Calculations on an In atom (neighbours O at 2.07, 2.12, 2.19, 2.26, 2.29 and 2.35 Å; nearest metal Zn at 3.17 Å) in amorphous In-Ga-Zn oxide (In:Ga:Zn = 3:1:1) (defect-free, quenched sample 7) with HSE06 ΔSCF on r²SCAN geometries (remark: not checked against measurements; a learned potential made the glass) yield an In 3d BE shift vs. mean In BE of the defect-free film of -0.11 eV. With LAK on r²SCAN geometries, we obtain for a Ga atom (bonded to 4 O at 1.81 to 1.88 Å) in amorphous indium-gallium oxide (1:2 In:Ga) (defect-free quenched configuration #3) (remark: such values missed their lab check; a learned potential made the glass) a nuclear quadrupole coupling constant C_Q of ⁷¹Ga of 11.2 MHz.